Computed values

GGA-PBE predicts that a RuNi(11-20) slab (#166) (thickness t = 9.2 Å) has a N(E) within ~0.2 eV of EF of 1.807 states/eV per atom. GGA-PBE gives a FeCo3(110) slab (#123) (thickness t = 3.5 Å) a N(E) within ~0.2 eV of EF of 1.296 states/eV per atom, a spin polarization around the Fermi energy of -78.41 % and a maximum atom-resolved spin moment of 2.997 Bohr magnetons.